Simulation summary

When an O atom (bonded to 1 In and 3 Zn; 2.59 Å from the defect) at an O vacancy holding one H (charge -1; as H on metal; the missing O was bonded to 1 Ga and 3 Zn; nearest metals Zn at 1.7 Å, Ga at 1.8 Å, Zn at 2.1 Å, Zn at 2.1 Å and Ga at 3.4 Å) in amorphous mixed oxide of indium, gallium and zinc in the atomic proportions 1:3:6 is calculated with HSE06 on r²SCAN geometries (remark: such values missed their lab check; a learned potential made the glass; it may ionize in a larger cell; metals trap two of the electrons, and in HSE06 such forms are almost never as stable as charge +1), the ¹⁷O C_Q is 3.11 MHz. When the reaction Co(acac)3* → Co(acac)2* + acac* on Si-terminated CoSi2(111) precovered with 5.4 Cl per nm² (1.49 nm² cell, acac: acetylacetonate) is calculated with RPBE//rev-vdW-DF2 (remark: the barrier may be far too high, as the path may not begin at the reactant's lowest pose; a lower path may have been missed; DFT didn't follow the whole path; the reactant is unbound in this method, so this means little), the transition-state energy relative to the adsorbed reactant is 0.27 eV. When Pt_Si in 3C-SiC (net magnetization 2 μB (q = 0), 3 μB (q = -1)) is calculated with r²SCAN (remark: the spin is unsure; the carrier changes its orbital on the way; such barriers missed their lab check, and real ones can be far lower), the height of the crossing point above the initial-state minimum in the configuration coordinate diagram, electron capture at q = 0 is 0.00 eV, the electron capture barrier from Marcus theory (initial charge state 0) is 0.00 eV and the Eb (Marcus), hole capture, q = -1 is 1.28 eV. We ran r²SCAN-D4/SMD//B3LYP-D4 on the aqueous-phase reaction of HF with SiF3-SiH(SiH3)2 (Si cluster model) that breaks the Si-Si bond (plus 3 explicit H2O, etchant conc. 1 M, proceeding associatively) (remark: this method missed its lab check; no saddle was found, so a constrained structure stands in for it) and found that its Gibbs free energy of the third transition state (Si–O bond formation with 2 H transfers) relative to the separated reactants at 25 °C is 73.2 kJ/mol. We ran r²SCAN molecular dynamics on one impact of a neutral 25 eV Ar atom on hydroxylated monoclinic HfO2 (-111) with terminal and bridging OH densities of 2.3 and 2.3 nm⁻², after substitution of Cl for OH at 3.1 nm⁻² (θ = 0°, aim point 0.1 Å from the topmost Hf atom, impact parameters 1.87 Å to O at the top and 0.10 Å to Hf at 1.0 Å below the top, T = 0 K) (remark: not checked against measurements; one trajectory, not a mean) and found that its number of substrate bonds left broken is 0.00. When Ti_i migration in zirconium boride ZrB2 in P6/mmm is calculated with optB86b-vdW on r²SCAN geometries (remark: not checked against measurements; a lower path may be missing), the Em in the (001) plane is 0.77 eV and the activation energy for migration in three dimensions is 0.90 eV. When gaseous ReOCl2 (name: dichlorooxorhenium) is calculated with G0W0@ωB97X-D3(BJ)//ωB97X-D3(BJ) (remark: not checked against measurements), the binding energy of occupied level 13, counted from the highest, with levels of like energy grouped is 15.6 eV, the binding energy of occupied level 14, counted from the highest, with levels of like energy grouped is 25.5 eV and the binding energy of occupied level 15, counted from the highest, with levels of like energy grouped is 30.0 eV. When the calcium oxide CaO in Fm-3m (under (110)[1-10] shear, all other stress components relaxed) is calculated with GGA-PBEsol (remark: past the first instability in r2SCAN), the Cauchy shear stress at 14% shear strain is 9.69 GPa, the Cauchy shear stress at 17.5% shear strain is 10.9 GPa, the Cauchy shear stress at 21% shear strain is 11.6 GPa, the Cauchy shear stress at 24.5% shear strain is 11.9 GPa, the Cauchy shear stress at 28% shear strain is 11.8 GPa and the Cauchy shear stress at 31.5% shear strain is 11.4 GPa. We ran r²SCAN + transition-state theory on a-In-Ga-Zn-O (In:Ga:Zn = 5:1:6) containing an Cl_i defect (averaged across sites) (remark: a learned potential made the glass; not checked against measurements; a lower hop is often missed; one hop doesn't show how mobile it is) and found that its log10 of the lowest-barrier hop rate per second, charge -1, Cl moving to another site, at 100 °C is -8.0, its log10 of the lowest-barrier hop rate per second, charge -1, Cl moving to another site, at 250 °C is -1.9 and its log10 of the lowest-barrier hop rate per second, charge -1, Cl moving to another site, at 400 °C is 1.4. When the band of the O-H stretch of hydrogen-bonded OH bonded to Si (the lower in wavenumber of 2 such; one mode per cell) at the reacting site after the step O-Ru(C5H5)(CO)2* + H2O → O-Ru(OH)(CO)2* + CpH (earlier: RuCpEt(CO)2 binds at O-H and loses Et as C2H6) on α-cristobalite SiO2(101) surface with 4.9 single silanol groups per nm² (1.6 nm² surface cell) is calculated with GGA-PBEsol (remark: such values missed their lab check in r2SCAN+rVV10; the product may have lower forms), the harmonic normal-mode frequency is 2526 cm^-1. When Ge on Mg's site in MgO in Fm-3m (net spin 1 μB at charge +1 and 0 μB at charge 0) is calculated with HISS (remark: one charge is never the lowest (negative U); such values missed their lab check), the Eem for electron capture at q = +1 (vertical, if radiative) is 1.65 eV, the vertical defect-to-conduction-band transition energy, initial charge 0 is 5.13 eV, the vertical transition energy for radiative hole capture, initial charge state 0 is 2.68 eV and the vertical absorption energy for exciting a valence band electron to the defect at charge +1 is 6.16 eV. We ran r²SCAN ΔSCF on r²SCAN+rVV10 geometries on a surface Al atom (bonded to 3 N, and to N of the adsorbate; level with the adsorbate-free surface's top heavy atom) beside reacted SiMe3(NHSiMe3) (split into C5H16NSi2 (on Al and N) and CH3 (on Al)) on clean AlN(10-10) slab (at a coverage of 0.59/nm²) (remark: its lab check passed, but had no case like this; other products may be lower) and found that its aluminum 2p3/2 core-electron binding energy shift (ΔCEBE) from the same level in the substrate is 0.30 eV, its Al 2p3/2 BE shift from the substrate line (initial-state part only) is 0.19 eV and its Al 2p3/2 final-state shift vs. the substrate line is 0.11 eV. When Mg substituting for Al at the Σ5 (310)[001] symmetric tilt grain boundary in θ-CuAl2 (solute coverage of 1.1 nm⁻²) is calculated with PBEsol + Landauer transport (remark: the same calculation in r2SCAN missed its lab check on pure metals' clean boundaries; may include another fault beside the boundary; may not be converged), the ΔRA relative to the clean boundary is 0.048 fΩ m², the Sharvin-corrected specific resistance is 0.495 fΩ m², the mean electron reflection probability is 32.2 % and the area-normalised Landauer conductance, G/A is 0.6491 ×10¹⁵ S/m². We ran HSE on Zn_Al-V_Al in alpha-Al2O3 in R-3c (most favourable atomic arrangement for each defect charge) (remark: the pair may not be bound; the supercell may bias an open shell's anisotropy; its two charges lie on unlike sites or axes; not checked against measurements) and found that its thermodynamic transition level ε(-2/-3) relative to the valence band maximum at a hydrostatic volumetric strain of -1.5% is 1.988 eV, its thermodynamic transition level ε(-2/-3) relative to the valence band maximum at a hydrostatic volumetric strain of +1.5% is 1.894 eV, its ε(-2/-3) − E_VBM at -2% biaxial (001) strain is 1.866 eV, its ε(-2/-3) − E_VBM at +2% biaxial (001) strain is 1.815 eV, its Fermi level above EV at which the stable charge state changes between -2 and -3, for the lowest-energy defect orientation at -1% strain under uniaxial stress along [100] is 1.931 eV and its Fermi level above EV at which the stable charge state changes between -2 and -3, for the lowest-energy defect orientation at +1% strain under uniaxial stress along [100] is 1.920 eV. We ran PBEsol ΔSCF on r²SCAN+rVV10 geometries on an N atom (in a molecule with no bond to the surface; bonded to 2 H and C; accepting an H bond from N, donating 2 H bonds to N) of intact adsorbed (3-aminopropyl)triethoxysilane on (0001)-oriented β-Si3N4 with surface concentrations of 6.0 × 10¹⁴ NH2/cm² and 6.0 × 10¹⁴ NH/cm² (at a coverage of 0.67/nm²) (remark: not checked against measurements) and found that its core-level N 1s binding-energy shift (relative to N bonded to 2 H and C in gaseous APTES) is -2.07 eV. We ran GGA-PBEsol on diffusion of the pair of substitutional As and a vacancy on Si sites along the Σ9 (221)[1-10] symmetric tilt grain boundary in diamond-cubic Si (q = 0) (remark: not checked against measurements) and found that its barrier height for diffusive migration along [11-4] is 1.41 eV. We ran r²SCAN on an Cu atom replacing Ni at the coincident-lattice interface between orthorhombic Pnma NiSi(010) and TaN(0001) of WC structure type with Ta termination (solute occupying an Ni site 1.3 Å from the interface plane, one per 1.42 nm², surface cells matched 5:19, rotated by 7.4°, TaN strained 3.5% and -3%) (remark: not checked against measurements; an idealized interface, with no sites tried inside the TaN) and found that its segregation energy relative to a substitutional site in bulk NiSi (negative = favorable segregation) is -0.43 eV. When an O atom (neighbours Ga at 1.89 Å (which has 4 O), Zn at 1.97 Å (4 O), Zn at 2.01 Å (4 O), In at 2.25 Å (6 O); 3.89 Å from the defect) at an O vacancy (charge +2; the missing O was bonded to 1 In, 1 Ga and 1 Zn; nearest metals Zn at 2.7 Å, Zn at 2.7 Å, Ga at 2.8 Å, In at 3.1 Å and Ga at 3.6 Å) in amorphous mixed oxide of indium, gallium and zinc in the atomic proportions 2:1:2 (1 eV broadening applied, energy calibrant: measured ZnO peak) is calculated with r²SCAN with a full core hole (remark: not checked against measurements; a learned potential made the glass; includes a lasting rearrangement of the glass), the peak absorption cross section at the oxygen K edge (1st peak out of 2) is 1.02 Mb and the O K-edge absorption cross section at the 2nd of 2 peaks is 0.90 Mb. When the complexation reaction [Rh(H2O)6]³⁺ + C2H8N2 = [Rh(C2H8N2)(H2O)4]³⁺ + 2 H2O in water (ligand, in any protonation state: ethylenediamine) is calculated with ωB97M-V/SMD//B3LYP-D4 with 12 explicit outer waters plus a DLPNO-CCSD(T) correction found without them (remark: the same calculation in ωB97M-V/SMD missed its lab check; the method's mean absolute error on like measurements is 2.3 log units; a structure keeps a stray imaginary mode), the log10 of the stability constant at 25 °C is 29.9. We ran DD-PBE0 on an O vacancy in amorphous In-W oxide (In:W = 14:1) (remark: a learned potential made the glass; not checked against measurements) and found that its σ_sites of the minimum single-hop vacancy hopping barrier, q = +2 is 0.31 eV. When diffusion of the F_O-V_O complex in m-ZrO2 (path: the lowest for long-range travel within one plane, charge +1) is calculated with HSE (remark: a rival form or path lies close; not checked against measurements), the pressure derivative of the migration barrier, dE_m/dP is -0.8 Å^3, the strain derivative of the migration barrier for biaxial strain in the (001) plane (tensile positive) is 0 meV/% and the dE_m/dε (uniaxial stress ∥ [100], tensile ε > 0) is -7 meV/%. We ran DD-PBE0 on HSE06 geometries on B_Ga-V_Ga in gallium arsenide GaAs (charge 0, spin 3/2, about Cs symmetry, nucleus: Ga with 4 As at 2.44 to 2.49 Å, 2.49 Å from the atom with the most spin, mean of 2 alike) (remark: the ground state is unsure) and found that its net spin within the atom's Voronoi cell is 0.017 electrons. When vacancy-mediated Co diffusion in zirconium carbide ZrC in Fm-3m (substituting for Zr, as a complex with a vacant Zr site) is calculated with r²SCAN, the Bader atomic charge of cobalt in the transition-state configuration is 0.65 e, the Co magnetic moment at the saddle point is 1.86 μ_B, the relaxation volume ΔV_rel at the transition state is -1.4 Å^3 and the nearest cobalt-carbon distance at the transition state is 1.84 angstrom. We ran rev-vdW-DF2//r²SCAN+rVV10 on the reaction Ge(acac)4* + 4 H* (on O) → Ge vacancy holding 4 H + Ge(acac)4(g) at a top Ge atom (originally bonded to 5 O) on uncovered (110) surface of GeO2 in the rutile structure (1.43 nm² supercell) (remark: not checked against measurements; crowded by its periodic images; sensitive to the slab's thickness) and found that its etch product desorption energy is 2.66 eV.